Relaxed structures from a DFT study of interstitial V at the 90° Shockley partial in Si (Fd-3m)

They can include metastable forms and reference structures, such as a clean host or a free molecule. Learned potentials proposed many of the starting structures, and made any amorphous part.

The defect in the dipole's cell (Si576V, net moment 3 μB), relaxed in r2SCAN:
577
Lattice="18.8433 -18.9121 -0.0004 21.0148 18.9121 -0.0003 0 0 15.3992" pbc="T T T"
Si 16.459 -12.991 0.036
Si 23.088 -12.986 0.044
Si 18.673 -12.202 0.035
Si 25.26 -12.148 0.04
Si 11.929 -9.859 0.024
Si 7.477 -6.661 0.046
Si 9.707 -5.791 0.043
Si 30.72 3.353 0.027
Si 30.719 5.776 0.026
Si 32.947 6.652 0.033
Si 26.255 9.056 0.001
Si 28.496 9.851 0.027
Si 15.177 12.171 0.024
Si 21.759 12.211 0.03
Si 17.353 12.996 0.028
Si 23.974 12.999 0.041
Si 21.013 -16.149 0.091
Si 16.561 -15.35 0.071
Si 9.697 -3.374 0.065
Si 5.074 -2.748 0.1
Si 37.987 -0.39 0.149
Si 35.366 2.755 0.073
Si 8.647 2.901 0.129
Si 4.345 3.572 0.097
Si 17.264 15.345 0.069
Si 23.879 15.359 0.08
Si 19.438 16.162 0.077
Si 2.491 0.406 0.174
Si 35.744 0.405 0.178
Si 4.746 -0.392 0.25
Si 9.092 0.622 0.529
Si 11.359 0.63 1.427
Si 28.847 -0.529 1.724
Si 15.737 -0.396 1.699
Si 13.147 -3.476 1.825
Si 19.89 -3.545 1.843
Si 28.506 -2.848 1.839
Si 15.446 -2.742 1.826
Si 22.123 -2.734 1.842
Si 22.369 -0.382 1.794
Si 17.997 0.395 1.769
Si 24.613 0.413 1.763
Si 18.28 2.744 1.825
Si 11.775 2.913 1.787
Si 20.515 3.549 1.842
Si 13.989 3.599 1.809
Si 14.052 5.939 1.848
Si 15.286 -9.854 1.924
Si 21.94 -9.851 1.923
Si 28.52 -9.791 1.876
Si 17.518 -9.064 1.917
Si 24.134 -9.046 1.917
Si 30.738 -6.789 1.877
Si 17.552 -6.699 1.88
Si 24.14 -6.708 1.885
Si 26.346 -5.957 1.87
Si 32.907 -5.97 1.944
Si 13.083 -5.858 1.878
Si 19.784 -5.905 1.877
Si 26.344 -3.631 1.851
Si 24.952 2.755 1.85
Si 27.253 3.492 1.855
Si 20.629 5.909 1.874
Si 27.328 5.867 1.893
Si 29.594 6.613 1.944
Si 16.259 6.703 1.869
Si 22.862 6.7 1.886
Si 9.686 6.804 1.866
Si 16.284 9.047 1.904
Si 29.61 9.022 1.95
Si 22.899 9.063 1.918
Si 11.905 9.808 1.876
Si 25.131 9.847 1.93
Si 18.481 9.852 1.914
Si 18.449 12.205 1.949
Si 17.699 -16.144 2.004
Si 19.895 -15.351 2.007
Si 13.074 -13.05 1.962
Si 19.786 -12.996 1.965
Si 15.305 -12.23 1.954
Si 21.982 -12.202 1.963
Si 10.813 -9.033 1.95
Si 10.827 -6.627 1.955
Si 6.322 -5.889 1.976
Si 32.888 -3.639 1.986
Si 6.251 -3.516 2.013
Si 35.015 -2.75 1.997
Si 8.47 -2.65 2.026
V 30.86 -1.934 2.008
Si 31.916 2.587 1.973
Si 5.442 2.77 2.032
Si 34.151 3.478 1.984
Si 7.569 3.665 2.041
Si 7.509 5.997 1.971
Si 25.11 12.217 1.961
Si 20.647 13.002 1.96
Si 20.547 15.357 1.997
Si 22.742 16.152 2.011
Si 1.425 -0.399 2.094
Si 34.593 -0.418 2.068
Si 32.265 0.213 2.101
Si 39.034 0.41 2.077
Si 5.812 0.423 2.2
Si 8.091 -0.311 2.387
Si 12.373 -0.304 3.422
Si 14.665 0.407 3.6
Si 27.826 0.357 3.622
Si 12.026 -2.647 3.742
Si 19.061 -0.4 3.708
Si 25.604 -0.387 3.706
Si 21.307 0.411 3.727
Si 14.994 2.751 3.726
Si 10.774 3.762 3.738
Si 18.632 -9.848 3.847
Si 25.225 -9.82 3.847
Si 14.163 -9.059 3.844
Si 20.846 -9.054 3.843
Si 27.425 -9.046 3.806
Si 14.194 -6.675 3.807
Si 20.872 -6.697 3.809
Si 27.423 -6.725 3.798
Si 29.643 -6.036 3.779
Si 16.447 -5.907 3.8
Si 23.083 -5.893 3.807
Si 29.625 -3.725 3.767
Si 16.545 -3.542 3.759
Si 23.173 -3.538 3.778
Si 18.805 -2.753 3.765
Si 25.386 -2.741 3.78
Si 28.338 2.673 3.793
Si 21.595 2.761 3.769
Si 17.217 3.538 3.754
Si 23.855 3.552 3.779
Si 17.323 5.895 3.79
Si 23.965 5.914 3.81
Si 10.78 6.068 3.779
Si 12.999 6.744 3.779
Si 19.538 6.698 3.803
Si 26.219 6.681 3.822
Si 13.004 9.064 3.801
Si 19.574 9.056 3.835
Si 15.2 9.841 3.828
Si 21.789 9.85 3.847
Si 21.012 -16.151 3.94
Si 16.547 -15.358 3.917
Si 16.45 -12.998 3.884
Si 23.085 -12.99 3.894
Si 18.666 -12.208 3.883
Si 25.257 -12.154 3.891
Si 11.925 -9.865 3.872
Si 7.478 -6.662 3.894
Si 9.707 -5.792 3.892
Si 9.699 -3.375 3.914
Si 5.075 -2.749 3.949
Si 35.346 2.747 3.919
Si 30.699 3.336 3.885
Si 4.344 3.57 3.946
Si 30.708 5.765 3.875
Si 32.938 6.643 3.883
Si 26.254 9.059 3.853
Si 28.496 9.85 3.875
Si 15.171 12.178 3.862
Si 21.76 12.209 3.88
Si 17.347 13.002 3.875
Si 23.975 12.997 3.891
Si 17.258 15.353 3.916
Si 23.879 15.357 3.929
Si 19.432 16.163 3.926
Si 31.807 -2.918 4.04
Si 37.927 -0.396 3.983
Si 2.495 0.404 4.023
Si 35.649 0.389 4.002
Si 8.648 2.9 3.978
Si 4.749 -0.393 4.1
Si 31.153 -0.608 4.243
Si 9.095 0.622 4.378
Si 11.361 0.631 5.276
Si 28.973 -0.581 5.386
Si 15.735 -0.395 5.554
Si 17.995 0.394 5.628
Si 24.59 0.415 5.649
Si 11.775 2.914 5.638
Si 28.52 -9.794 5.727
Si 30.73 -6.774 5.721
Si 17.552 -6.696 5.731
Si 24.156 -6.696 5.734
Si 13.084 -5.858 5.728
Si 19.783 -5.904 5.73
Si 26.361 -5.926 5.719
Si 26.422 -3.592 5.694
Si 13.147 -3.476 5.676
Si 19.886 -3.545 5.698
Si 28.629 -2.874 5.68
Si 15.446 -2.742 5.678
Si 22.118 -2.737 5.703
Si 22.354 -0.384 5.665
Si 18.279 2.743 5.678
Si 24.946 2.757 5.706
Si 20.514 3.55 5.697
Si 27.245 3.504 5.722
Si 13.989 3.6 5.66
Si 14.052 5.939 5.7
Si 20.628 5.909 5.726
Si 16.258 6.705 5.716
Si 22.861 6.701 5.739
Si 9.687 6.802 5.717
Si 16.283 9.05 5.749
Si 11.902 9.819 5.721
Si 17.693 -16.145 5.847
Si 13.085 -13.029 5.813
Si 19.785 -12.996 5.813
Si 15.313 -12.218 5.804
Si 21.982 -12.2 5.812
Si 15.29 -9.846 5.773
Si 21.943 -9.846 5.772
Si 17.521 -9.06 5.767
Si 10.813 -9.034 5.799
Si 24.139 -9.039 5.767
Si 10.827 -6.627 5.805
Si 32.92 -5.998 5.8
Si 6.323 -5.89 5.825
Si 31.942 2.643 5.836
Si 34.169 3.509 5.835
Si 27.325 5.876 5.751
Si 7.509 5.996 5.822
Si 29.594 6.614 5.796
Si 29.61 9.022 5.799
Si 22.899 9.063 5.769
Si 25.131 9.847 5.782
Si 18.48 9.853 5.762
Si 18.446 12.207 5.796
Si 25.111 12.217 5.812
Si 20.644 13.003 5.807
Si 20.545 15.359 5.845
Si 19.891 -15.351 5.853
Si 32.902 -3.671 5.919
Si 6.252 -3.517 5.861
Si 35.016 -2.753 5.85
Si 8.471 -2.65 5.874
Si 1.412 -0.4 5.929
Si 39.013 0.406 5.902
Si 5.443 2.77 5.881
Si 7.57 3.664 5.891
Si 22.741 16.153 5.858
Si 34.603 -0.414 5.962
Si 5.818 0.423 6.046
Si 32.301 0.286 6.075
Si 8.094 -0.311 6.236
Si 12.37 -0.304 7.273
Si 28.009 0.321 7.387
Si 25.722 -0.389 7.519
Si 14.66 0.408 7.452
Si 27.422 -6.726 7.645
Si 29.639 -6.044 7.64
Si 29.644 -3.741 7.616
Si 16.547 -3.541 7.612
Si 23.199 -3.529 7.625
Si 18.807 -2.752 7.621
Si 25.42 -2.735 7.613
Si 12.024 -2.647 7.592
Si 19.062 -0.399 7.568
Si 21.31 0.411 7.596
Si 28.383 2.664 7.624
Si 14.992 2.752 7.578
Si 21.597 2.761 7.624
Si 17.214 3.539 7.604
Si 23.858 3.552 7.637
Si 10.773 3.762 7.589
Si 17.322 5.895 7.638
Si 10.779 6.067 7.631
Si 12.996 6.75 7.628
Si 16.457 -12.99 7.733
Si 23.085 -12.99 7.743
Si 18.672 -12.202 7.732
Si 25.256 -12.155 7.74
Si 11.929 -9.855 7.723
Si 18.638 -9.842 7.697
Si 25.225 -9.822 7.696
Si 14.167 -9.052 7.695
Si 20.852 -9.048 7.693
Si 27.421 -9.045 7.655
Si 7.478 -6.661 7.745
Si 14.196 -6.671 7.658
Si 20.882 -6.69 7.658
Si 16.449 -5.904 7.652
Si 23.096 -5.885 7.656
Si 9.707 -5.792 7.742
Si 30.726 3.37 7.742
Si 30.717 5.787 7.731
Si 23.966 5.914 7.664
Si 19.537 6.699 7.653
Si 26.22 6.682 7.68
Si 32.948 6.657 7.735
Si 12.999 9.072 7.65
Si 19.573 9.057 7.684
Si 26.254 9.06 7.707
Si 15.202 9.829 7.681
Si 21.788 9.851 7.696
Si 28.496 9.851 7.726
Si 15.177 12.16 7.722
Si 21.76 12.21 7.727
Si 17.349 13 7.725
Si 23.974 12.999 7.739
Si 21.012 -16.151 7.785
Si 16.558 -15.349 7.766
Si 9.698 -3.375 7.764
Si 31.773 -2.881 7.811
Si 5.076 -2.749 7.797
Si 37.955 -0.392 7.833
Si 35.36 2.758 7.768
Si 8.647 2.901 7.829
Si 4.343 3.57 7.794
Si 17.261 15.352 7.772
Si 23.881 15.358 7.776
Si 19.435 16.163 7.774
Si 4.749 -0.392 7.941
Si 2.495 0.405 7.857
Si 35.696 0.402 7.862
Si 31.324 -0.599 8.132
Si 9.092 0.622 8.229
Si 11.357 0.631 9.127
Si 29.098 -0.593 9.22
Si 15.732 -0.395 9.405
Si 26.444 -3.57 9.542
Si 13.146 -3.475 9.526
Si 19.904 -3.539 9.547
Si 28.661 -2.878 9.528
Si 15.444 -2.741 9.528
Si 22.419 -0.383 9.503
Si 17.989 0.397 9.479
Si 24.688 0.404 9.481
Si 18.277 2.746 9.528
Si 11.774 2.913 9.488
Si 13.986 3.604 9.51
Si 20.513 3.552 9.548
Si 15.297 -9.838 9.623
Si 21.95 -9.839 9.622
Si 28.52 -9.79 9.577
Si 17.528 -9.053 9.617
Si 24.146 -9.03 9.617
Si 30.735 -6.771 9.578
Si 17.561 -6.69 9.581
Si 24.169 -6.685 9.584
Si 32.923 -5.986 9.646
Si 13.083 -5.856 9.578
Si 19.794 -5.898 9.58
Si 26.374 -5.91 9.567
Si 22.142 -2.732 9.55
Si 24.973 2.751 9.551
Si 27.276 3.48 9.563
Si 14.049 5.944 9.551
Si 20.627 5.911 9.576
Si 27.338 5.86 9.596
Si 29.599 6.623 9.65
Si 16.259 6.7 9.567
Si 22.86 6.703 9.59
Si 9.686 6.805 9.567
Si 16.286 9.04 9.599
Si 22.898 9.065 9.62
Si 11.902 9.823 9.577
Si 18.481 9.851 9.612
Si 25.13 9.851 9.633
Si 18.451 12.204 9.643
Si 17.705 -16.139 9.695
Si 19.9 -15.345 9.702
Si 13.098 -13.015 9.663
Si 19.792 -12.99 9.663
Si 15.324 -12.208 9.654
Si 21.988 -12.194 9.661
Si 10.815 -9.029 9.651
Si 10.827 -6.624 9.655
Si 6.322 -5.889 9.675
Si 32.878 -3.658 9.7
Si 6.251 -3.516 9.711
Si 35.005 -2.757 9.698
Si 8.47 -2.65 9.725
Si 39.053 0.416 9.741
Si 31.97 2.661 9.691
Si 5.44 2.77 9.73
Si 34.189 3.526 9.686
Si 7.567 3.665 9.74
Si 7.508 5.997 9.672
Si 29.611 9.028 9.651
Si 25.109 12.22 9.662
Si 20.648 13.001 9.656
Si 20.552 15.357 9.691
Si 22.746 16.153 9.705
Si 1.436 -0.397 9.773
Si 34.666 -0.406 9.816
Si 5.81 0.423 9.895
Si 32.397 0.325 9.964
Si 8.088 -0.311 10.085
Si 12.367 -0.304 11.123
Si 28.136 0.291 11.295
Si 14.657 0.408 11.301
Si 12.023 -2.647 11.442
Si 19.077 -0.398 11.406
Si 25.803 -0.384 11.38
Si 21.333 0.408 11.423
Si 14.991 2.752 11.426
Si 10.772 3.762 11.438
Si 18.644 -9.837 11.547
Si 25.229 -9.815 11.546
Si 14.171 -9.048 11.544
Si 20.859 -9.042 11.543
Si 27.425 -9.034 11.505
Si 14.198 -6.668 11.507
Si 20.891 -6.684 11.508
Si 27.431 -6.711 11.495
Si 29.646 -6.018 11.496
Si 16.451 -5.901 11.499
Si 23.106 -5.877 11.505
Si 29.663 -3.71 11.488
Si 16.55 -3.539 11.458
Si 23.22 -3.521 11.477
Si 18.811 -2.75 11.464
Si 25.447 -2.723 11.468
Si 28.41 2.652 11.477
Si 21.605 2.76 11.467
Si 17.213 3.541 11.455
Si 23.867 3.547 11.478
Si 17.321 5.897 11.491
Si 23.969 5.91 11.509
Si 10.778 6.068 11.48
Si 19.536 6.7 11.503
Si 26.224 6.677 11.521
Si 12.994 6.753 11.482
Si 12.998 9.077 11.505
Si 19.573 9.058 11.535
Si 15.204 9.824 11.527
Si 21.787 9.852 11.547
Si 21.012 -16.149 11.638
Si 16.572 -15.341 11.615
Si 16.467 -12.983 11.584
Si 23.087 -12.987 11.593
Si 18.68 -12.196 11.582
Si 25.258 -12.15 11.591
Si 11.933 -9.851 11.574
Si 7.477 -6.66 11.595
Si 9.706 -5.791 11.592
Si 9.696 -3.374 11.615
Si 31.805 -2.867 11.616
Si 5.075 -2.748 11.648
Si 35.38 2.767 11.616
Si 30.742 3.379 11.59
Si 4.344 3.572 11.645
Si 30.726 5.793 11.582
Si 32.955 6.664 11.585
Si 26.255 9.057 11.552
Si 28.496 9.853 11.577
Si 15.184 12.153 11.556
Si 21.759 12.211 11.579
Si 17.355 12.994 11.573
Si 23.973 13 11.591
Si 17.271 15.345 11.605
Si 23.879 15.36 11.628
Si 19.444 16.162 11.619
Si 38.012 -0.388 11.671
Si 2.493 0.406 11.715
Si 35.784 0.42 11.685
Si 8.646 2.901 11.678
Si 4.747 -0.391 11.796
Si 31.421 -0.576 11.95
Si 9.088 0.622 12.079
Si 11.355 0.631 12.977
Si 29.223 -0.551 13.222
Si 15.735 -0.395 13.248
Si 22.418 -0.383 13.341
Si 17.995 0.396 13.318
Si 24.686 0.401 13.312
Si 11.773 2.913 13.337
Si 28.522 -9.788 13.425
Si 30.73 -6.752 13.436
Si 17.56 -6.689 13.429
Si 24.176 -6.677 13.435
Si 13.084 -5.857 13.428
Si 19.792 -5.897 13.426
Si 26.383 -5.893 13.418
Si 26.473 -3.551 13.402
Si 13.147 -3.476 13.375
Si 19.9 -3.539 13.392
Si 28.694 -2.826 13.409
Si 15.445 -2.742 13.375
Si 22.136 -2.731 13.39
Si 18.28 2.744 13.375
Si 24.972 2.749 13.396
Si 27.271 3.483 13.4
Si 13.986 3.6 13.359
Si 20.516 3.551 13.392
Si 14.051 5.94 13.398
Si 20.629 5.91 13.424
Si 27.337 5.861 13.439
Si 16.257 6.705 13.42
Si 22.862 6.701 13.435
Si 9.687 6.807 13.417
Si 11.899 9.836 13.432
Si 13.106 -13.009 13.513
Si 19.792 -12.989 13.515
Si 15.329 -12.204 13.504
Si 21.989 -12.192 13.512
Si 15.299 -9.835 13.473
Si 21.953 -9.836 13.473
Si 17.529 -9.051 13.466
Si 10.815 -9.031 13.501
Si 24.15 -9.023 13.467
Si 10.827 -6.625 13.505
Si 32.935 -6.012 13.487
Si 6.322 -5.889 13.525
Si 32.924 -3.692 13.473
Si 35.038 -2.763 13.539
Si 31.994 2.67 13.53
Si 34.205 3.536 13.535
Si 7.509 5.998 13.521
Si 29.598 6.621 13.497
Si 16.284 9.048 13.454
Si 29.611 9.026 13.501
Si 22.899 9.064 13.468
Si 25.131 9.848 13.48
Si 18.481 9.852 13.463
Si 18.449 12.205 13.497
Si 25.109 12.218 13.511
Si 20.646 13.003 13.508
Si 20.548 15.359 13.545
Si 17.703 -16.14 13.551
Si 19.899 -15.345 13.556
Si 6.25 -3.515 13.562
Si 8.469 -2.649 13.575
Si 1.43 -0.396 13.636
Si 34.783 -0.405 13.626
Si 39.044 0.414 13.614
Si 5.441 2.771 13.581
Si 7.568 3.666 13.591
Si 22.743 16.154 13.559
Si 5.809 0.423 13.748
Si 32.576 0.357 13.711
Si 8.088 -0.311 13.937
Si 12.37 -0.304 14.972
Si 28.024 0.328 15.123
Si 14.662 0.407 15.148
Si 19.07 -0.399 15.249
Si 25.732 -0.376 15.248
Si 27.435 -6.705 15.344
Si 16.449 -5.904 15.349
Si 16.548 -3.541 15.307
Si 23.196 -3.527 15.321
Si 18.808 -2.751 15.311
Si 25.415 -2.722 15.305
Si 12.024 -2.647 15.292
Si 21.321 0.409 15.26
Si 28.377 2.668 15.328
Si 14.993 2.751 15.275
Si 21.601 2.76 15.314
Si 17.216 3.539 15.302
Si 23.863 3.548 15.321
Si 10.773 3.762 15.288
Si 17.323 5.896 15.339
Si 10.779 6.068 15.329
Si 12.997 6.747 15.327
Si 13.002 9.068 15.348
Si 18.638 -9.842 15.397
Si 25.232 -9.812 15.396
Si 14.167 -9.054 15.394
Si 20.852 -9.048 15.392
Si 27.431 -9.03 15.353
Si 14.196 -6.672 15.357
Si 20.881 -6.69 15.356
Si 29.653 -5.999 15.371
Si 23.094 -5.884 15.352
Si 29.677 -3.676 15.367
Si 31.882 -2.87 15.359
Si 31.23 -0.544 15.377
Si 23.968 5.911 15.356
Si 19.538 6.699 15.352
Si 26.223 6.676 15.367
Si 19.574 9.057 15.385
Si 15.201 9.837 15.384
Si 21.788 9.851 15.396
